Relaxed structures from a DFT study of N on C's site at the Si core of the basal 90° Shockley partial in SiC (P63mc)

They can include metastable forms and reference structures, such as a clean host or a free molecule. Learned potentials proposed many of the starting structures, and made any amorphous part.

The defect in the dipole's cell (C447NSi448, charge -1), relaxed in r2SCAN:
896
Lattice="19.5304 -20.1947 -1.4829 17.7455 20.1947 1.5496 0 0 12.3107" pbc="T T T"
C 7.013 -2.981 -0.083
Si 5.336 -2.255 -0.099
C 19.11 -17.969 -0.013
Si 20.905 -17.344 -0.021
C 15.691 -15.428 0.009
C 20.988 -15.449 -0.001
Si 17.464 -14.803 0.007
Si 22.779 -14.824 0.002
C 17.501 -12.909 0.022
C 22.817 -12.918 0.024
Si 15.737 -12.279 0.025
Si 21.043 -12.283 0.024
Si 26.39 -12.307 0.045
C 10.429 -10.422 0.028
C 15.737 -10.398 0.038
C 21.053 -10.389 0.039
C 26.401 -10.39 0.049
Si 13.962 -9.783 0.038
Si 19.273 -9.758 0.041
Si 24.621 -9.739 0.045
C 8.648 -7.957 0.006
Si 10.42 -7.362 0.039
C 31.815 -5.307 0.042
Si 6.936 -4.856 -0.031
Si 28.183 -4.551 0.047
C 33.742 -2.808 0.018
C 28.182 -2.555 0.039
Si 31.973 -2.145 0.01
C 13.94 -7.903 0.052
C 19.25 -7.863 0.056
C 24.618 -7.823 0.054
C 29.974 -7.815 0.053
Si 15.695 -7.26 0.059
Si 21.022 -7.227 0.057
Si 26.402 -7.163 0.055
C 10.412 -5.511 0.061
C 15.642 -5.376 0.079
C 20.966 -5.337 0.07
C 26.387 -5.241 0.062
Si 12.138 -4.821 0.082
Si 17.39 -4.727 0.078
Si 22.736 -4.686 0.07
C 12.082 -2.935 0.126
C 17.272 -2.835 0.095
C 22.611 -2.797 0.082
Si 15.478 -2.219 0.112
Si 20.786 -2.183 0.086
Si 26.195 -2.045 0.077
C 15.247 -0.333 0.137
C 20.551 -0.302 0.094
C 25.763 -0.221 0.13
Si 18.756 0.323 0.101
Si 24.009 0.363 0.1
Si 10.32 -2.409 0.154
Si 13.423 0.279 0.189
C 9.895 -0.575 0.45
C 8.309 -0.559 1.102
Si 7.891 -2.393 1.442
C 2.936 -0.318 1.425
Si 4.762 0.293 1.373
C 4.941 2.185 1.436
Si 6.779 2.77 1.441
Si 18.25 -17.332 1.53
C 23.66 -15.468 1.536
C 18.333 -15.44 1.543
Si 20.113 -14.81 1.542
Si 7.768 -7.356 1.539
C 7.78 -5.498 1.522
C 4.44 -2.877 1.452
Si 2.717 -2.214 1.46
C 34.893 -0.29 1.534
N 29.704 -0.183 1.515
Si 36.692 0.334 1.528
Si 31.439 0.388 1.533
C 31.587 2.266 1.547
Si 33.363 2.878 1.547
C 6.822 4.68 1.495
Si 10.43 10.448 1.543
C 15.802 12.311 1.535
C 21.101 12.282 1.536
Si 17.586 12.932 1.532
Si 22.873 12.883 1.536
Si 12.243 12.984 1.535
C 17.648 14.825 1.514
C 22.91 14.761 1.514
Si 14.102 15.49 1.517
Si 19.438 15.451 1.507
C 19.559 17.349 1.479
Si 17.816 17.996 1.486
Si 14.835 -14.779 1.551
C 14.86 -12.896 1.562
C 20.154 -12.911 1.56
C 25.49 -12.94 1.576
Si 13.092 -12.278 1.564
Si 18.384 -12.282 1.563
Si 23.714 -12.289 1.568
C 13.088 -10.41 1.574
C 18.389 -10.394 1.577
C 23.727 -10.384 1.58
Si 11.313 -9.813 1.57
Si 16.613 -9.766 1.58
Si 21.943 -9.75 1.581
Si 27.292 -9.737 1.59
C 11.302 -7.95 1.578
C 16.587 -7.876 1.595
C 21.929 -7.847 1.593
C 27.298 -7.808 1.593
Si 13.053 -7.302 1.593
Si 18.351 -7.242 1.597
Si 23.708 -7.201 1.595
Si 29.081 -7.157 1.59
C 13.018 -5.427 1.616
C 18.292 -5.355 1.613
C 23.665 -5.306 1.605
C 29.096 -5.22 1.584
Si 9.543 -4.921 1.601
Si 14.751 -4.753 1.622
Si 20.052 -4.711 1.612
Si 25.445 -4.63 1.604
Si 30.924 -4.644 1.577
C 14.648 -2.86 1.65
C 19.927 -2.82 1.625
C 25.343 -2.74 1.617
C 31 -2.731 1.562
Si 18.121 -2.2 1.634
Si 34.677 -2.183 1.551
Si 23.477 -2.146 1.621
Si 29.217 -2.029 1.56
C 17.906 -0.315 1.644
C 23.181 -0.278 1.639
Si 21.399 0.337 1.632
C 10.508 2.086 1.646
C 15.931 2.203 1.637
C 21.239 2.23 1.615
C 26.441 2.369 1.598
Si 12.301 2.771 1.641
Si 17.696 2.838 1.621
Si 22.984 2.871 1.608
Si 28.167 3.003 1.558
C 12.235 4.675 1.599
C 17.611 4.728 1.598
C 22.918 4.758 1.591
C 28.182 4.859 1.565
Si 8.628 5.292 1.56
Si 14.02 5.334 1.596
Si 19.378 5.364 1.591
Si 24.666 5.418 1.585
Si 29.948 5.441 1.564
C 8.637 7.225 1.554
C 13.991 7.243 1.574
C 19.338 7.258 1.574
C 24.643 7.294 1.575
C 29.956 7.314 1.573
Si 12.204 7.87 1.567
Si 17.559 7.88 1.572
Si 22.87 7.888 1.573
Si 28.179 7.911 1.573
C 12.206 9.784 1.551
C 17.551 9.772 1.555
C 22.857 9.762 1.56
Si 15.777 10.409 1.551
Si 21.09 10.394 1.554
Si 26.398 10.373 1.566
C 9.557 -3.089 1.664
Si 12.866 -2.261 1.674
Si 16.099 0.309 1.666
Si 26.675 0.495 1.653
C 12.573 -0.377 1.756
Si 10.703 0.186 1.888
Si 7.493 0.207 2.75
C 5.622 -0.36 2.882
Si 6.936 -4.856 3.046
C 7.013 -2.981 2.995
Si 5.335 -2.255 2.979
Si 2.078 0.322 2.974
Si 28.8 0.527 3.029
C 7.686 2.106 2.97
C 2.246 2.214 2.995
Si 4.058 2.828 2.984
Si 5.932 5.337 3.036
Si 22.073 15.42 3.045
C 16.902 17.364 3.031
C 19.11 -17.969 3.066
Si 20.905 -17.344 3.057
C 15.696 -15.423 3.086
C 20.988 -15.449 3.077
Si 17.466 -14.801 3.086
Si 22.779 -14.823 3.079
C 17.503 -12.907 3.1
C 22.817 -12.918 3.102
Si 15.737 -12.278 3.103
Si 21.043 -12.283 3.102
Si 26.39 -12.307 3.122
C 10.429 -10.422 3.106
C 15.737 -10.398 3.116
C 21.053 -10.388 3.116
C 26.401 -10.389 3.126
Si 13.962 -9.783 3.116
Si 19.273 -9.758 3.119
Si 24.621 -9.739 3.122
C 8.648 -7.957 3.084
C 13.94 -7.903 3.13
C 19.25 -7.863 3.133
C 24.618 -7.823 3.132
C 29.974 -7.815 3.13
Si 10.42 -7.362 3.116
Si 15.695 -7.26 3.136
Si 21.022 -7.227 3.134
Si 26.402 -7.163 3.133
C 10.412 -5.511 3.139
C 20.966 -5.337 3.147
C 31.816 -5.307 3.115
C 26.388 -5.241 3.139
Si 22.737 -4.686 3.148
Si 28.185 -4.553 3.121
C 33.746 -2.81 3.094
C 28.186 -2.562 3.105
Si 31.98 -2.144 3.102
C 32.259 -0.261 3.061
Si 34.052 0.351 3.072
C 34.214 2.24 3.083
C 23.862 2.256 3.146
C 29.026 2.383 3.079
Si 9.544 2.695 3.137
Si 25.578 2.943 3.136
Si 30.772 2.938 3.092
C 9.528 4.63 3.116
C 14.933 4.712 3.139
C 20.272 4.738 3.133
C 25.548 4.817 3.122
C 30.819 4.813 3.1
Si 11.32 5.301 3.129
Si 16.708 5.354 3.133
Si 22.031 5.377 3.128
Si 27.302 5.453 3.106
C 11.31 7.225 3.108
C 16.67 7.254 3.114
C 21.995 7.265 3.113
C 27.295 7.318 3.11
Si 9.531 7.873 3.093
Si 14.885 7.875 3.11
Si 20.221 7.881 3.111
Si 25.521 7.903 3.112
C 9.538 9.796 3.082
C 14.882 9.775 3.093
C 20.208 9.766 3.095
C 25.512 9.767 3.105
Si 13.105 10.422 3.088
Si 18.439 10.403 3.091
Si 23.739 10.38 3.097
C 13.128 12.334 3.075
C 18.459 12.299 3.074
C 23.74 12.255 3.08
Si 14.922 12.947 3.072
Si 20.236 12.916 3.071
C 14.98 14.843 3.057
C 20.292 14.806 3.05
Si 16.782 15.466 3.051
C 15.642 -5.376 3.156
Si 12.138 -4.822 3.159
Si 17.39 -4.727 3.156
C 12.082 -2.935 3.204
C 17.272 -2.835 3.173
C 22.613 -2.797 3.16
Si 10.319 -2.409 3.232
Si 15.478 -2.219 3.189
Si 20.788 -2.184 3.163
Si 26.205 -2.046 3.154
C 15.246 -0.333 3.215
C 20.557 -0.303 3.173
C 25.812 -0.216 3.199
Si 18.759 0.323 3.179
Si 24.036 0.362 3.173
C 13.241 2.172 3.192
C 18.597 2.216 3.162
Si 15.016 2.819 3.172
Si 20.353 2.85 3.152
Si 13.423 0.279 3.267
C 9.895 -0.575 3.528
C 8.309 -0.559 4.179
C 4.44 -2.877 4.53
Si 7.891 -2.393 4.52
Si 2.717 -2.214 4.538
C 2.936 -0.318 4.503
C 29.694 -0.192 4.539
Si 4.761 0.294 4.451
C 4.941 2.185 4.514
Si 6.779 2.77 4.519
C 18.015 19.892 4.547
Si 18.25 -17.332 4.609
C 23.66 -15.468 4.614
C 18.334 -15.44 4.621
Si 14.835 -14.779 4.628
Si 20.113 -14.81 4.62
C 14.86 -12.895 4.64
C 20.154 -12.911 4.638
Si 13.091 -12.278 4.642
Si 18.385 -12.282 4.641
Si 23.714 -12.289 4.645
Si 11.313 -9.814 4.648
Si 7.768 -7.356 4.616
C 7.78 -5.498 4.6
C 31.014 -2.758 4.641
Si 34.677 -2.184 4.631
Si 29.226 -2.029 4.636
C 34.892 -0.29 4.613
Si 36.691 0.334 4.606
Si 31.442 0.387 4.604
C 31.602 2.277 4.624
Si 33.367 2.883 4.626
Si 28.17 3.003 4.631
C 6.822 4.68 4.573
C 28.184 4.859 4.638
Si 8.628 5.292 4.637
Si 29.95 5.443 4.641
C 8.637 7.225 4.631
Si 12.204 7.87 4.645
Si 17.559 7.88 4.65
Si 22.871 7.887 4.65
C 12.206 9.783 4.628
C 17.551 9.772 4.633
C 22.857 9.762 4.637
Si 10.43 10.448 4.621
Si 15.777 10.409 4.629
Si 21.091 10.393 4.631
Si 26.398 10.373 4.644
C 15.802 12.311 4.613
C 21.101 12.281 4.613
Si 17.586 12.932 4.61
Si 22.873 12.883 4.614
Si 12.243 12.983 4.61
C 17.648 14.825 4.592
C 22.91 14.761 4.592
Si 14.104 15.489 4.594
Si 19.438 15.451 4.585
C 19.56 17.349 4.557
Si 17.816 17.996 4.564
C 25.49 -12.941 4.654
C 13.088 -10.41 4.652
C 18.389 -10.393 4.655
C 23.727 -10.384 4.658
Si 16.613 -9.766 4.658
Si 21.943 -9.75 4.658
Si 27.292 -9.737 4.668
C 11.301 -7.95 4.656
C 16.587 -7.876 4.673
C 21.929 -7.847 4.671
C 27.298 -7.81 4.67
Si 13.053 -7.302 4.671
Si 18.351 -7.242 4.675
Si 23.708 -7.201 4.673
Si 29.08 -7.157 4.668
C 13.017 -5.427 4.694
C 18.292 -5.355 4.691
C 23.665 -5.306 4.682
C 29.096 -5.222 4.66
Si 9.543 -4.921 4.679
Si 14.75 -4.754 4.7
Si 20.052 -4.711 4.689
Si 30.93 -4.652 4.657
Si 25.446 -4.631 4.683
C 9.557 -3.089 4.742
C 14.648 -2.86 4.727
C 19.927 -2.82 4.702
C 25.349 -2.74 4.695
Si 18.121 -2.2 4.711
Si 23.484 -2.147 4.698
C 17.906 -0.316 4.721
C 23.2 -0.276 4.714
Si 16.099 0.309 4.743
Si 21.409 0.337 4.708
C 10.508 2.086 4.723
C 15.932 2.203 4.714
C 21.243 2.23 4.691
C 26.435 2.381 4.679
Si 12.301 2.771 4.719
Si 17.697 2.838 4.698
Si 22.988 2.869 4.684
C 12.235 4.675 4.677
C 17.611 4.728 4.675
C 22.92 4.757 4.668
Si 14.019 5.334 4.673
Si 19.379 5.364 4.669
Si 24.668 5.416 4.66
C 13.991 7.243 4.652
C 19.338 7.258 4.652
C 24.644 7.292 4.652
C 29.956 7.315 4.65
Si 28.18 7.911 4.65
Si 12.865 -2.261 4.752
C 12.572 -0.377 4.833
Si 26.657 0.518 4.774
Si 10.703 0.186 4.966
Si 7.493 0.207 5.828
C 5.622 -0.36 5.96
Si 28.823 0.534 6.046
C 7.686 2.106 6.047
C 19.11 -17.969 6.144
Si 20.905 -17.344 6.135
Si 6.936 -4.856 6.124
C 7.013 -2.981 6.072
Si 5.335 -2.255 6.057
C 32.265 -0.262 6.145
Si 2.077 0.322 6.053
C 2.246 2.214 6.073
Si 4.058 2.828 6.062
Si 5.932 5.337 6.114
Si 14.922 12.947 6.149
Si 20.236 12.916 6.148
C 14.98 14.842 6.135
C 20.292 14.806 6.128
Si 22.072 15.42 6.122
Si 16.782 15.466 6.128
C 16.903 17.363 6.109
C 15.694 -15.425 6.164
C 20.988 -15.449 6.155
Si 17.465 -14.802 6.163
Si 22.779 -14.824 6.157
C 17.502 -12.908 6.177
C 22.817 -12.918 6.179
Si 15.737 -12.279 6.181
Si 21.043 -12.283 6.18
Si 26.39 -12.308 6.2
C 10.429 -10.423 6.184
C 15.737 -10.398 6.193
C 21.053 -10.389 6.194
C 26.401 -10.39 6.204
Si 13.962 -9.783 6.194
Si 19.273 -9.758 6.197
Si 24.62 -9.74 6.2
C 8.648 -7.957 6.161
C 13.94 -7.903 6.208
C 19.25 -7.863 6.211
C 24.617 -7.825 6.209
C 29.974 -7.816 6.208
Si 10.42 -7.362 6.194
Si 15.695 -7.26 6.214
Si 21.022 -7.227 6.212
Si 26.401 -7.165 6.211
C 10.412 -5.511 6.216
C 15.642 -5.376 6.234
C 20.966 -5.337 6.225
C 31.817 -5.314 6.196
C 26.385 -5.247 6.216
Si 12.138 -4.822 6.237
Si 17.39 -4.727 6.233
Si 22.737 -4.686 6.224
Si 28.181 -4.556 6.2
C 22.614 -2.797 6.235
C 33.747 -2.811 6.173
C 28.176 -2.587 6.183
Si 20.788 -2.184 6.239
Si 26.212 -2.055 6.236
Si 31.978 -2.144 6.175
C 20.557 -0.303 6.245
Si 34.049 0.349 6.155
C 18.598 2.216 6.238
C 34.215 2.24 6.162
C 23.861 2.257 6.226
C 29.016 2.394 6.161
Si 9.544 2.695 6.215
Si 15.016 2.819 6.249
Si 20.354 2.85 6.228
Si 25.574 2.95 6.217
Si 30.768 2.937 6.166
C 9.528 4.63 6.194
C 14.933 4.712 6.217
C 20.273 4.738 6.21
C 25.547 4.82 6.201
C 30.818 4.814 6.177
Si 11.32 5.301 6.207
Si 16.708 5.354 6.21
Si 22.032 5.377 6.204
Si 27.303 5.451 6.183
C 11.31 7.225 6.186
C 16.67 7.254 6.191
C 21.995 7.265 6.19
C 27.296 7.317 6.188
Si 9.531 7.872 6.171
Si 14.885 7.875 6.188
Si 20.221 7.881 6.188
Si 25.521 7.902 6.189
C 9.538 9.796 6.16
C 14.882 9.775 6.171
C 20.208 9.766 6.173
C 25.512 9.766 6.183
Si 13.105 10.422 6.165
Si 18.44 10.403 6.169
Si 23.739 10.38 6.174
C 13.128 12.334 6.151
C 18.459 12.299 6.151
C 23.74 12.255 6.157
C 12.082 -2.935 6.282
C 17.272 -2.835 6.25
Si 10.319 -2.409 6.309
Si 15.478 -2.219 6.267
C 15.246 -0.333 6.292
C 25.809 -0.22 6.299
Si 13.423 0.279 6.344
Si 18.759 0.323 6.253
Si 24.032 0.362 6.26
C 13.241 2.172 6.269
C 9.895 -0.575 6.606
C 8.309 -0.559 7.257
Si 4.761 0.294 7.529
C 4.44 -2.877 7.608
Si 7.891 -2.393 7.598
Si 2.717 -2.214 7.616
C 2.935 -0.318 7.582
C 29.647 -0.186 7.629
C 4.941 2.185 7.592
Si 6.779 2.77 7.596
C 19.56 17.349 7.634
Si 17.816 17.996 7.642
C 18.014 19.892 7.625
Si 18.247 -17.333 7.685
C 23.66 -15.469 7.692
C 18.333 -15.44 7.699
Si 14.832 -14.781 7.705
Si 20.113 -14.811 7.697
C 14.859 -12.897 7.717
C 20.154 -12.911 7.715
C 25.49 -12.941 7.732
Si 13.091 -12.28 7.719
Si 18.384 -12.282 7.718
Si 23.714 -12.29 7.723
C 13.088 -10.411 7.73
C 18.389 -10.394 7.733
C 23.727 -10.385 7.736
Si 11.313 -9.814 7.726
Si 16.613 -9.766 7.735
Si 21.943 -9.75 7.736
Si 27.292 -9.738 7.746
C 11.301 -7.95 7.734
C 21.928 -7.848 7.749
C 27.297 -7.811 7.748
Si 7.768 -7.356 7.694
Si 13.053 -7.302 7.748
Si 29.08 -7.158 7.746
C 7.78 -5.498 7.677
C 29.094 -5.226 7.74
Si 30.927 -4.652 7.733
C 31.007 -2.756 7.717
Si 34.676 -2.183 7.708
Si 29.212 -2.03 7.706
C 34.893 -0.291 7.694
Si 36.69 0.334 7.686
Si 31.417 0.383 7.674
C 31.594 2.274 7.701
Si 33.362 2.88 7.702
Si 28.166 3.001 7.712
C 6.822 4.68 7.651
C 22.919 4.758 7.745
C 28.181 4.858 7.718
Si 8.628 5.292 7.715
Si 19.379 5.364 7.746
Si 24.667 5.42 7.738
Si 29.948 5.441 7.718
C 8.637 7.225 7.709
C 13.991 7.243 7.729
C 19.338 7.258 7.729
C 24.643 7.294 7.729
C 29.956 7.314 7.728
Si 12.204 7.87 7.722
Si 17.559 7.88 7.727
Si 22.871 7.888 7.727
Si 28.18 7.91 7.729
C 12.207 9.783 7.706
C 17.551 9.772 7.711
C 22.857 9.762 7.715
Si 10.43 10.447 7.699
Si 15.777 10.409 7.707
Si 21.091 10.394 7.709
Si 26.398 10.372 7.722
C 15.801 12.311 7.691
C 21.101 12.282 7.691
Si 17.586 12.932 7.687
Si 22.873 12.883 7.691
Si 12.243 12.981 7.69
C 17.648 14.825 7.67
C 22.91 14.761 7.669
Si 14.103 15.488 7.672
Si 19.438 15.451 7.663
C 16.587 -7.876 7.75
Si 18.351 -7.242 7.753
Si 23.707 -7.202 7.75
C 13.018 -5.427 7.772
C 18.292 -5.355 7.768
C 23.664 -5.307 7.76
Si 9.543 -4.921 7.757
Si 14.751 -4.753 7.777
Si 20.052 -4.711 7.767
Si 25.444 -4.634 7.76
C 9.557 -3.089 7.82
C 14.648 -2.86 7.805
C 19.927 -2.82 7.778
C 25.343 -2.744 7.772
Si 12.866 -2.261 7.83
Si 18.121 -2.2 7.788
Si 23.479 -2.148 7.775
C 17.907 -0.315 7.797
C 23.183 -0.278 7.79
Si 16.099 0.309 7.82
Si 21.4 0.337 7.784
C 10.508 2.086 7.801
C 15.932 2.203 7.791
C 21.24 2.23 7.769
C 26.428 2.381 7.76
Si 12.301 2.771 7.796
Si 17.697 2.837 7.776
Si 22.985 2.871 7.762
C 12.235 4.675 7.754
C 17.611 4.727 7.752
Si 14.02 5.334 7.751
C 12.573 -0.377 7.911
Si 26.623 0.517 7.885
Si 10.703 0.186 8.044
Si 7.493 0.207 8.905
C 5.622 -0.36 9.038
C 7.013 -2.981 9.15
Si 5.335 -2.255 9.134
Si 2.076 0.322 9.131
C 7.686 2.106 9.125
Si 4.058 2.828 9.14
C 19.108 -17.969 9.221
Si 20.904 -17.344 9.213
C 15.693 -15.425 9.241
C 20.987 -15.45 9.232
Si 17.464 -14.802 9.24
Si 22.779 -14.824 9.235
C 8.648 -7.957 9.239
Si 6.936 -4.856 9.202
Si 31.972 -2.144 9.248
C 32.247 -0.261 9.223
Si 34.038 0.349 9.229
Si 28.788 0.53 9.16
C 2.245 2.214 9.151
C 34.212 2.24 9.239
C 29.008 2.388 9.244
Si 30.762 2.932 9.242
Si 5.932 5.337 9.191
Si 9.531 7.872 9.248
C 9.538 9.795 9.238
C 14.882 9.775 9.248
Si 13.105 10.421 9.243
Si 18.439 10.403 9.247
C 13.128 12.332 9.23
C 18.459 12.299 9.229
C 23.74 12.255 9.235
Si 14.921 12.947 9.227
Si 20.236 12.917 9.226
C 14.98 14.842 9.213
C 20.292 14.806 9.206
Si 22.072 15.42 9.2
Si 16.782 15.466 9.206
C 16.903 17.363 9.187
C 17.502 -12.908 9.255
C 22.817 -12.918 9.257
Si 15.736 -12.279 9.258
Si 21.043 -12.284 9.257
Si 26.39 -12.308 9.278
C 10.429 -10.423 9.262
C 15.736 -10.399 9.271
C 21.053 -10.389 9.272
C 26.4 -10.39 9.282
Si 13.962 -9.783 9.271
Si 19.273 -9.759 9.274
Si 24.62 -9.74 9.278
C 13.94 -7.903 9.285
C 19.25 -7.863 9.289
C 24.617 -7.825 9.287
C 29.973 -7.816 9.287
Si 10.42 -7.362 9.272
Si 15.695 -7.26 9.292
Si 21.022 -7.227 9.29
Si 26.4 -7.165 9.288
C 10.412 -5.511 9.294
C 15.642 -5.376 9.312
C 20.965 -5.337 9.303
C 31.816 -5.314 9.273
C 26.384 -5.248 9.294
Si 12.138 -4.822 9.315
Si 17.39 -4.727 9.311
Si 22.736 -4.687 9.302
Si 28.179 -4.555 9.277
C 17.272 -2.835 9.328
C 22.611 -2.797 9.313
C 33.743 -2.81 9.25
C 28.17 -2.585 9.265
Si 15.478 -2.219 9.344
Si 20.786 -2.183 9.317
Si 26.203 -2.056 9.313
C 20.552 -0.302 9.323
Si 18.757 0.323 9.331
Si 24.006 0.363 9.338
C 13.241 2.172 9.347
C 18.597 2.216 9.316
C 23.854 2.258 9.304
Si 9.544 2.695 9.293
Si 15.016 2.819 9.327
Si 20.352 2.85 9.306
Si 25.566 2.955 9.296
C 9.528 4.63 9.272
C 14.933 4.712 9.295
C 20.272 4.738 9.288
C 25.545 4.823 9.279
C 30.815 4.81 9.255
Si 11.32 5.301 9.284
Si 16.709 5.354 9.288
Si 22.031 5.377 9.282
Si 27.303 5.448 9.264
C 11.31 7.225 9.263
C 16.67 7.253 9.269
C 21.995 7.265 9.268
C 27.296 7.315 9.267
Si 14.885 7.875 9.265
Si 20.221 7.881 9.266
Si 25.521 7.901 9.267
C 20.208 9.766 9.251
C 25.512 9.766 9.261
Si 23.739 10.379 9.252
C 12.082 -2.935 9.359
Si 10.32 -2.409 9.387
C 15.247 -0.333 9.37
C 25.763 -0.226 9.375
Si 13.423 0.279 9.422
C 9.895 -0.575 9.683
C 8.309 -0.559 10.335
Si 4.762 0.293 10.606
C 4.44 -2.877 10.686
Si 7.891 -2.393 10.675
Si 2.717 -2.214 10.693
C 2.936 -0.318 10.659
C 29.646 -0.187 10.746
C 4.941 2.185 10.669
Si 6.779 2.77 10.674
C 6.822 4.68 10.728
C 17.647 14.825 10.748
C 22.91 14.761 10.747
Si 14.102 15.489 10.749
Si 19.438 15.451 10.74
C 19.559 17.349 10.713
Si 17.815 17.996 10.72
C 18.013 19.892 10.704
Si 18.248 -17.332 10.763
C 23.66 -15.469 10.769
C 18.332 -15.441 10.776
Si 14.832 -14.783 10.782
Si 20.112 -14.811 10.775
C 14.858 -12.898 10.795
C 20.154 -12.912 10.793
C 25.49 -12.941 10.81
Si 13.091 -12.279 10.797
Si 18.384 -12.283 10.796
Si 23.714 -12.29 10.801
C 13.088 -10.411 10.807
C 18.389 -10.394 10.81
C 23.727 -10.384 10.814
Si 11.313 -9.814 10.803
Si 16.613 -9.766 10.813
Si 21.943 -9.75 10.814
Si 27.292 -9.737 10.823
C 11.302 -7.95 10.811
C 16.587 -7.876 10.828
C 21.928 -7.848 10.826
C 27.297 -7.81 10.826
Si 7.768 -7.356 10.772
Si 13.053 -7.302 10.826
Si 18.351 -7.242 10.83
Si 23.707 -7.202 10.828
Si 29.079 -7.156 10.824
C 7.78 -5.498 10.755
C 13.018 -5.427 10.849
C 18.292 -5.355 10.846
C 23.663 -5.307 10.838
C 29.093 -5.221 10.819
Si 9.543 -4.921 10.834
Si 20.052 -4.711 10.845
Si 30.927 -4.65 10.808
Si 25.444 -4.633 10.837
C 31.006 -2.756 10.793
Si 34.674 -2.183 10.784
Si 29.213 -2.027 10.783
C 34.883 -0.29 10.771
Si 36.686 0.334 10.763
Si 31.41 0.386 10.756
C 21.238 2.231 10.847
C 31.593 2.273 10.778
C 26.42 2.384 10.834
Si 22.983 2.872 10.842
Si 33.361 2.88 10.778
Si 28.162 2.991 10.793
C 12.235 4.675 10.832
C 17.611 4.727 10.83
C 22.918 4.759 10.824
C 28.181 4.851 10.801
Si 8.628 5.292 10.793
Si 14.02 5.334 10.829
Si 19.379 5.364 10.824
Si 24.666 5.418 10.819
Si 29.947 5.438 10.797
C 8.637 7.225 10.787
C 13.991 7.243 10.807
C 19.338 7.258 10.807
C 24.643 7.293 10.808
C 29.955 7.312 10.806
Si 12.204 7.87 10.8
Si 17.559 7.88 10.805
Si 22.871 7.888 10.806
Si 28.179 7.91 10.806
C 12.206 9.783 10.784
C 17.551 9.772 10.788
C 22.857 9.762 10.793
Si 10.43 10.448 10.777
Si 15.777 10.409 10.785
Si 21.09 10.393 10.787
Si 26.398 10.372 10.799
C 15.801 12.311 10.769
C 21.101 12.281 10.769
Si 17.586 12.932 10.765
Si 22.873 12.883 10.769
Si 12.243 12.981 10.767
Si 14.751 -4.753 10.855
C 9.557 -3.089 10.897
C 14.648 -2.86 10.883
C 19.927 -2.82 10.857
C 25.341 -2.744 10.851
Si 12.866 -2.261 10.907
Si 18.121 -2.2 10.866
Si 23.475 -2.146 10.854
C 17.906 -0.315 10.876
C 23.17 -0.278 10.871
Si 16.099 0.309 10.898
Si 21.393 0.337 10.864
Si 26.599 0.513 10.919
C 10.508 2.086 10.879
C 15.931 2.203 10.869
Si 12.302 2.771 10.874
Si 17.696 2.838 10.854
C 12.573 -0.377 10.989
Si 10.704 0.186 11.121
Si 7.493 0.207 11.983
C 5.622 -0.36 12.115
Si 2.078 0.322 12.207
C 7.686 2.106 12.203
C 2.245 2.214 12.228
Si 4.058 2.828 12.217
C 32.235 -0.26 12.309
Si 34.039 0.351 12.311
Si 28.74 0.522 12.257
C 34.21 2.24 12.316
C 29.015 2.372 12.33
Si 30.763 2.93 12.316
C 9.528 4.63 12.349
C 30.815 4.807 12.334
Si 5.932 5.337 12.269
Si 27.301 5.45 12.341
C 11.31 7.225 12.341
C 16.67 7.254 12.347
C 21.995 7.265 12.346
C 27.295 7.317 12.344
Si 9.531 7.872 12.326
Si 14.885 7.875 12.343
Si 20.221 7.881 12.344
Si 25.52 7.902 12.345
C 9.538 9.796 12.316
C 14.882 9.775 12.326
C 20.208 9.766 12.328
C 25.512 9.766 12.339
Si 13.105 10.422 12.321
Si 18.439 10.403 12.324
Si 23.739 10.38 12.33
C 13.127 12.334 12.309
C 18.459 12.299 12.307
C 23.74 12.255 12.313
Si 14.921 12.948 12.305
Si 20.236 12.917 12.304
C 14.979 14.843 12.291
C 20.292 14.806 12.283
Si 22.073 15.42 12.278
Si 16.781 15.467 12.284
C 16.901 17.364 12.265
C 13.241 2.172 12.425
C 18.596 2.216 12.395
C 23.855 2.258 12.382
Si 9.544 2.695 12.37
Si 15.016 2.819 12.405
Si 20.352 2.85 12.385
Si 25.571 2.948 12.375
C 14.933 4.712 12.372
C 20.272 4.738 12.366
C 25.545 4.82 12.36
Si 11.32 5.301 12.362
Si 16.708 5.354 12.366
Si 22.031 5.377 12.361
C 18.014 19.892 13.779
